Calculated properties

At the r²SCAN, from the optical spectrum level, SrPtN [P42/mmc] shows a free-carrier plasma energy of 4.71 eV.

At the r²SCAN, from the optical spectrum level, trigonal Zr2In2Pb5C [P-3m1] shows a free-carrier plasma energy of 5.23 eV.

According to r²SCAN, from the optical spectrum, orthorhombic BaCaPt [Pnma] (wavelength: 633, thickness: 10) has a free-carrier plasma energy of 2.22 eV.

According to r²SCAN+rVV10, from the optical spectrum, cubic CaInSn3Sb3 [Pm-3m] has a free-carrier plasma energy of 5.89 eV.

According to r²SCAN+rVV10, from the optical spectrum, tetragonal NaCaBe2As4 [P4mm] has a free-carrier plasma energy of 5.63 eV.